Calculated properties

orthorhombic CaAu [#62]
functional: PBE
computed band gap E_g: 0.0 eV